DFT results

chalcopyrite MgSiSb2; r2SCAN; net magnetization 0.0 μB/atom
HfHF3 (space group R-3m); r2SCAN; net magnetization 0.0 μB/atom